First-principles data

formula	symmetry	case	functional	remark	result
polar orthorhombic (Pca21) Hf0.25Zr0.75O2 with Gd on 12.5% of the cation sites and compensating vacancies on 3.12% of the O sites	-	stress-free, one quasi-random Zr21Hf7Gd4O62 cell, single domain, axis 1 the long one and 3 along the polarization as counted from fluorite	r2SCAN+rVV10	not checked against measurements; the polar phase is strongly distorted; a more distorted form of the stress-free polar phase is lower; linear only in small strains; functionals disagree widely	d33,f of a substrate-clamped film along the c axis -3.51 pm/V
gas-phase dissociation ZrCl3(SMe)⁺ → ZrCl2(SMe)⁺ + Cl	-	-	ωB97M-V//ωB97X-D3(BJ)	not checked against measurements	energy change on dissociation at 0 K 3.01 eV
aqueous complexation of [Al(C3H2O4)(H2O)4]⁺ by C3H2O4²⁻ yielding [Al(C3H2O4)2(H2O)2]⁻ + 2 H2O	-	ligand, in any protonation state: malonate	ωB97M-V/SMD//B3LYP-D4 with 12 explicit outer waters plus a DLPNO-CCSD(T) correction found without them	the same calculation in ωB97M-V/SMD missed its lab check; the method's mean absolute error on like measurements is 2.3 log units	log10 of the complex formation constant at 25 °C 8.5
silicon	Fd-3m, No. 227	slip by 1/2[1-10] on the (111) plane, shuffle plane, 2% in-plane biaxial tension	r²SCAN	not checked against measurements	γ_usf with in-plane atomic positions held fixed and relaxation along the plane normal 1894 mJ/m²; normalized displacement at the GSFE curve maximum, with atoms relaxed only normal to the fault plane 0.5; ideal shear strength (atoms relaxed only normal to the slip plane) 16.68 GPa
SiOCH model surface of methylated a-SiO2 (2.8 Si-CH3/nm², 1.4 OH/nm²)	-	reaction CF3C2H4SH → C3H4F3S* + H* (by S-H scission, opening one of the surface's Si-O bonds), supercell area of 1.45 nm²	HSE06-D3(BJ)//r2SCAN+rVV10	r2SCAN+rVV10 missed its lab check on barriers; one patch of a glass that a learned potential made; the slab may have a lower form	transition-state energy relative to the adsorbed state 1.48 eV; TS energy relative to separated reactants 0.74 eV
MoO2(CH3)I* + H* → MoO2I* + CH4* on Mo(110)	-	-	optB88-vdW//rev-vdW-DF2	the same calculation in rev-vdW-DF2 missed its lab check; the saddle is only one stage's, and another may be higher; DFT didn't follow the whole path	E_act vs. separately adsorbed reactants 0.68 eV
polar orthorhombic (Pca21) Hf0.5Zr0.5O2 with Gd on 6.25% of the cation sites and compensating vacancies on 1.56% of the O sites	-	one Hf15Zr15Gd2O63 quasi-random supercell as a single-domain (111) film, equibiaxial strain of +2%, Voigt axes set with 1 on the long axis and 3 on the polarization vector counted from the fluorite structure	r2SCAN+rVV10	not checked against measurements	effective d33 of a film clamped by its substrate, along the film normal -0.42 pm/V
Ta substituting for one Nb atom at a depth of 4.6 Å in Nb(110)	-	-	rev-vdW-DF2	-	Δz of Ta from the topmost clean-surface atoms (positive outward) -4.57 angstrom; deviation of the tantalum atom from the regular lattice position 0.01 angstrom; shortest d(Ta–Nb) 2.86 angstrom; Bader effective charge of Ta -0.09 e; maximum host-atom displacement 0.02 angstrom
Ti(N(CH3)2)3Cp adsorbed on N/Ti-terminated TiN(100)	-	-	rev-vdW-DF2	this method missed its lab check on binding energies	harmonic Gibbs free energy of adsorption at 10 Pa and 200 °C 0.64 eV; harmonic Gibbs free energy of adsorption at 10 Pa and 300 °C 0.95 eV; harmonic Gibbs free energy of adsorption at 10 Pa and 400 °C 1.26 eV
silicon carbide	P63mc, No. 186	lattice Si atom given an initial recoil energy, 4H, [0.71 0.07 -0.78 1] PKA from one of the symmetry-inequivalent sites, CN = 4 (C), 192-atom box, 0 K, E_PKA = 67.5 eV, 22° off a NN direction, impact parameter b = 0.7 Å for C at 1.8 Å downrange, single run	r2SCAN molecular dynamics	-	PKA displacement at t = 36.79 fs 3.34 angstrom; PKA displacement at t = 55.82 fs 3.38 angstrom; PKA displacement at t = 82.1 fs 3.67 angstrom; PKA displacement at t = 123.38 fs 4.31 angstrom; PKA displacement at t = 183.56 fs 4.19 angstrom; PKA displacement at t = 277.49 fs 4.04 angstrom
α-gallium nitride	-	interstitial gallium (Ga_i), ground-state configuration in each charge state	HSE	not checked against measurements	(2+/+) CTL above the VBM 2.02 eV; dε(+2/+1)/dP, referenced to the VBM 10 meV/GPa; ∂(E_CBM − ε(+2/+1))/∂P 28 meV/GPa
thermally activated (plasma-free) ALD of RhAl on RhAl(110) exposing both Al and Rh, half-cycles in the order RhCl3, Al(CH3)3	-	doses: 10 Pa for 2 s then 100 Pa for 10 s, with 5 s purges	a mean-field microkinetic model on RPBE//rev-vdW-DF2 (worse than guessing on published processes)	this model missed its lab check; growth from the precursor alone may be false; saturation is unsure, as dense layers rebuild the surface; unlimited, CVD-like growth from an endless supply of gas, off the film's composition, with solid C favoured; not yet steady	net areal density of Al atoms added per cycle at 300 °C 0.0085 atoms/nm²; net areal density of Rh atoms added per cycle at 300 °C 410 atoms/nm²